B2 MgLa (Pm-3m) / GW (G0W0@PBE) / density of states within about 0.2 eV of the Fermi level: 0.884 states/eV per atom / mean Fermi velocity: 4.071 10⁵ m/s
Lu3Ru2Zn4 (No. 12) / SG4 / density of states within about 0.2 eV of the Fermi level: 0.492 states/eV per atom
ordered Hg0.25Zn0.75S0.25Se0.75 (No. 8), +1.2% biaxial strain in the (001) plane / HSE06 / computed smallest direct gap: 1.585 eV
Ta4SnC2S (P-6m2) / LDA (remark: doubtful: it includes the strain energy of another functional's geometry) / energy of formation: -0.67 eV per atom